Computed values

Task: estimate the r2SCAN with semicore states result for an O atom (bonded to 1 In, 1 Ga and 1 Zn at 1.86 to 2.05 Å) in melt-quenched amorphous InGaZnO4 (quench rate 3 K/ps) (pristine, quenched model 5) (remark: such values missed their lab check; a learned potential made the glass).
Answer: quadrupole coupling C_Q of ¹⁷O 4.62 MHz

Task: estimate the r2SCAN with semicore states result for an O atom (bonded to 1 In and 3 Zn at 1.94 to 2.25 Å) in amorphous indium gallium zinc oxide with an atomic ratio of In:Ga:Zn = 1:1:2 (pristine, quenched model 3) (remark: such values missed their lab check; a learned potential made the glass).
Answer: quadrupole coupling C_Q of ¹⁷O -1.49 MHz

Task: estimate the LAK on r2SCAN geometries result for an O atom (bonded to 1 In and 2 Zn at 1.87 to 2.09 Å) in amorphous indium gallium zinc oxide with an atomic ratio of In:Ga:Zn = 2:1:2 (pristine, quenched model 4) (remark: such values missed their lab check; a learned potential made the glass).
Answer: quadrupole coupling C_Q of ¹⁷O 4.35 MHz

Task: estimate the r2SCAN result for an O atom (bonded to 4 Zn; 2.75 Å from the defect) at an O vacancy holding one H (charge -1; as H on metal; the missing O was bonded to 1 In, 1 Ga and 2 Zn; nearest metals Zn at 1.6 Å, In at 2.0 Å, In at 2.2 Å, Zn at 2.3 Å and Ga at 3.0 Å) in amorphous indium gallium zinc oxide with an atomic ratio of In:Ga:Zn = 4:2:3 (remark: such values missed their lab check; a learned potential made the glass; it may ionize in a larger cell; metals trap two of the electrons, and in HSE06 such forms are almost never as stable as charge +1).
Answer: quadrupole coupling C_Q of ¹⁷O 0.47 MHz and field-gradient asymmetry η 0.27

Q: What does r2SCAN give for an O atom (bonded to 1 In, 1 Ga and 2 Zn at 1.91 to 2.13 Å) in amorphous indium gallium zinc oxide with an atomic ratio of In:Ga:Zn = 2:1:1 (pristine, quenched model 5) (remark: such values missed their lab check; a learned potential made the glass; the sign means little, as η is near 1)?
A: The quadrupole coupling C_Q of ¹⁷O is 2.58 MHz and the field-gradient asymmetry η is 0.99.

Q: What does r2SCAN give for an O atom (bonded to 3 Ga at 1.80 to 1.98 Å) in amorphous In-Ga-O with In:Ga = 1:5 (pristine, quenched model 1) (remark: such values missed their lab check; a learned potential made the glass)?
A: The quadrupole coupling C_Q of ¹⁷O is 5.35 MHz and the field-gradient asymmetry η is 0.68.

Q: What does LAK on r2SCAN geometries give for an O atom (bonded to 1 In, 1 Ga and 2 Zn; 3.96 Å from the defect) at interstitial H (charge +1; as a hydroxyl; nearest metals Zn at 2.5 Å, Zn at 2.5 Å, In at 2.6 Å, Zn at 2.7 Å and In at 2.7 Å) in amorphous indium gallium zinc oxide with an atomic ratio of In:Ga:Zn = 1:1:4 (remark: such values missed their lab check; a learned potential made the glass; includes a lasting rearrangement of the glass)?
A: The quadrupole coupling C_Q of ¹⁷O is 3.50 MHz.

Task: estimate the HSE06 on r2SCAN geometries result for an O atom (bonded to 2 Ga and 1 Zn at 1.83 to 2.06 Å) in amorphous indium gallium zinc oxide with an atomic ratio of In:Ga:Zn = 1:3:2 (pristine, quenched model 3) (remark: such values missed their lab check; a learned potential made the glass).
Answer: quadrupole coupling C_Q of ¹⁷O 4.29 MHz

Task: estimate the HSE06 on r2SCAN geometries result for an O atom (bonded to 1 In, 1 Ga and 1 Zn; 3.23 Å from the defect) at interstitial H (charge -1; as H on metal; nearest metals In at 1.8 Å, In at 2.3 Å, In at 2.4 Å, Zn at 2.7 Å and In at 3.4 Å) in amorphous indium gallium zinc oxide with an atomic ratio of In:Ga:Zn = 5:1:3 (remark: such values missed their lab check; a learned potential made the glass; usually not the lowest form at this charge; includes a lasting rearrangement of the glass).
Answer: quadrupole coupling C_Q of ¹⁷O 4.60 MHz

Q: What does HSE06 on r2SCAN geometries give for an O atom (bonded to 3 In; 3.13 Å from the defect) at interstitial H (charge -1; as a hydroxyl; nearest metals In at 2.3 Å, In at 2.6 Å, In at 2.7 Å, In at 2.8 Å and In at 3.0 Å) in a-In2O3 (remark: such values missed their lab check; a learned potential made the glass; it may ionize in a larger cell; metals trap two of the electrons, and in HSE06 such forms are almost never as stable as charge +1; includes a lasting rearrangement of the glass)?
A: The quadrupole coupling C_Q of ¹⁷O is 4.96 MHz.

Task: estimate the HSE06 on r2SCAN geometries result for an O atom (bonded to 1 In and 2 Zn; 2.72 Å from the defect) at interstitial H (charge -1; as H on metal; nearest metals Zn at 1.7 Å, In at 1.9 Å, Ga at 2.4 Å, Zn at 3.2 Å and In at 3.3 Å) in amorphous In-Ga-Zn oxide (In:Ga:Zn = 3:1:2) (remark: such values missed their lab check; a learned potential made the glass; usually not the lowest form at this charge).
Answer: quadrupole coupling C_Q of ¹⁷O 4.90 MHz

Task: estimate the LAK on r2SCAN geometries result for an O atom (neighbours Ga at 1.85 Å (which has 4 O), Ga at 1.92 Å (4 O), Ga at 1.96 Å (5 O); 2.21 Å from the defect) at an O vacancy (charge +2; the missing O was bonded to 3 Ga; nearest metals Ga at 2.0 Å, Ga at 2.2 Å, Ga at 2.4 Å, Zn at 3.1 Å and Ga at 3.1 Å) in amorphous Ga-Zn oxide (Ga:Zn = 2:1) (remark: such values missed their lab check; a learned potential made the glass).
Answer: quadrupole coupling C_Q of ¹⁷O 5.54 MHz and field-gradient asymmetry η 0.13